First-principles data

## Si host + 2 B + 1 N − 2 Si (q = −1, config. 819060)
r2SCAN results
ΔE vs. initial structure: -0.54 eV